We ran DFT-HSE06 on Mn3O4 (space group #12) and found that its calculated smallest valence-to-conduction band separation at the same k-point is 2.43 eV.
We ran r2SCAN+rVV10 on Cs2YScTe4 (space group #10) and found that its effective mass of electrons is 0.61 mₑ.